Simulation summary

compound; case; theory; remark; transition level above valence band of Si (0/-1) [eV]
substitutional B on the Si site with added H near the HfO2/Si(001) interface; 8.6 Å into the Si from interface 1, the upper (001) face of Si against HfO2; HISS; "one site in one model; one charge is only metastable; the same calculation in HSE06 missed its lab check"; 1.65